Computed values

With r²SCAN, we obtain for N substituting for O (site 4 of 6) in W3MoO12 [P4] (4.17% N) a total magnetization of the cell of 1 μ_B and a largest single-site spin moment (m_max) of 0.519 μ_B.
With PET-OMAD-S (machine-learned potential), we obtain for TiPtSiGe(100) surface [Pmn21, no. 31] (d_slab = 3.7 Å) a specific surface energy of 1.43 J/m².
With r²SCAN, we obtain for a neutral Ta-on-Mo antisite defect (TaMo) in TaMoC2 [P-6m2, no. 187] (pure-element reservoirs, 36-atom supercell) a defect formation energy of 0.02 eV.
Calculations on a freestanding sheet of InGaTe2 [P63mc, no. 186] (3-layer-thick film) with PBE+D4 yield a m_e* of 0.27 m0.
Calculations on a sheet of CdCl2 [P-4m2] (1 layer) with r2SCAN+rVV10 yield a m_e* of 0.56 m0.
Calculations on Si3P4 [I-43d, no. 220] with PBE+D3 yield a density of states within about 0.4 eV of the Fermi energy of 0.254 states/eV per atom.
Calculations on Ge2Se3S [Cm, no. 8] with B3LYP (remark: doubtful: it includes the strain energy of another functional's geometry) yield an energy relative to the composition-weighted average of GeSe2 and GeS2 in their Ibam forms of 0.260 meV atom⁻¹.
Calculations on h-scandium nitride [P63/mmc, no. 194] with LAK yield a calculated electronic band gap of 1.03 eV. When ScN (Fm-3m) is measured, the band gap is 0.9 eV.
With r2SCAN+D3(BJ), we obtain for γ-copper(I) chloride(110) surface (d_slab = 5.6 Å) (remark: doubtful: it includes the strain energy of another functional's geometry) a specific surface energy of 0.15 J/m².
Calculations on Mg3ZnSSeTe2 [Pm, no. 6] with AM05 yield an average volume per atom of 28.2 Å^3/atom.
Calculations on Cu replacing Mn (CuMn) (12-fold site) in Mg2Mn2N [Cmmm, no. 65] (1-in-12 replacement) with PET-OMat-S (machine-learned potential) yield an energy of substitution of -1.12 eV.
With HSE06@PBE, we obtain for CaCdS2O8(010) surface [Amm2, no. 38] (d_slab = 10.4 Å) an electron affinity χ of 3.32 eV.
Calculations on the (010) surface of Hg2ZnTe3 [Imm2] (13.3 Å film) with LDA yield an electron affinity χ of 4.46 eV.
Calculations on Bi3Sb3SeS2Te6 [Cm] with r2SCAN+D4 (remark: doubtful: it includes the strain energy of another functional's geometry) yield an energy relative to the composition-weighted average of BiSbSeTe2 and BiSbSTe2 in their R3m forms of 2.485 meV atom⁻¹.
With PBE, we obtain for Co substituting for Mn (site 1 of 2) in Mn3Fe3Ge2 [Amm2] (16.7% Co) a density of states within about 0.4 eV of the Fermi energy of 0.941 states/eV per atom, a spin polarization around the Fermi energy of 2.53 %, a total magnetization of the cell of 21.24 μ_B and a largest single-site spin moment (m_max) of 2.027 μ_B.
Calculations on CuPt-ordered Ga2PAs(11-20) surface (d_slab = 4.0 Å) with PBE+D3(BJ) (remark: doubtful: it includes the strain energy of another functional's geometry) yield a specific surface energy of 0.72 J/m².
Calculations on a freestanding sheet of CuScAsCl [R3m, no. 160] (3-layer-thick film) with optB88-vdW yield a density of states within about 0.2 eV of the Fermi energy of 0.945 states/eV per atom.
With PBEsol, we obtain for Cs2AgInBr2Cl4 [I4/mmm] a m_e* of 0.23 m0.
With PBE+D3(BJ), we obtain for Ta3NbS8 [C2/m, no. 12] a ΔE_f of -1.14 eV per atom.
Calculations on ZrTiSi2N4O2 [P1, no. 1] with MACE-MPA-0+D3(BJ) (machine-learned potential) yield a Θ_D (elastic) of 501.3 K.
Calculations on a neutral Ga-on-Al antisite defect (GaAl) in Ti2GaAl [Cmmm, no. 65] (32 atoms/cell) with r²SCAN yield a density of states within about 0.4 eV of the Fermi energy of 0.721 states/eV per atom.
With PBE+D3(BJ), we obtain for a neutral Sb-on-Se antisite defect (SbSe) (6-fold site) in BiSbSeTe2 [Cm, no. 8] (30 atoms/cell) a calculated electronic gap between occupied and empty levels of 0.000 eV.
With SevenNet-l3i5 (machine-learned potential), we obtain for Pb5SSe4 [Immm] an average volume per atom of 29.5 Å^3/atom.
With PBE0@PBE, we obtain for rhombohedral cesium germanium bromide(11-20) surface [R3m, no. 160] (d_slab = 8.0 Å) a VBM depth below vacuum of 6.68 eV.